First-principles data

crystal & system & method & remark & C_Q(¹¹⁵In) [MHz] \\
\hline
amorphous InGaZnO$_4$ cooled from the melt at 270 K/ps & In atom (bonded to 5 O and 1 H; to 5 O without the defect; 1.93 Å from the defect) at interstitial H (charge -1; as H on metal; nearest metals In at 1.8 Å, In at 1.9 Å, In at 2.6 Å, Zn at 3.2 Å and In at 3.6 Å) & HSE06 on r²SCAN geometries & such values missed their lab check, which had only other elements; a learned potential made the glass; usually not the lowest form at this charge & -210 \\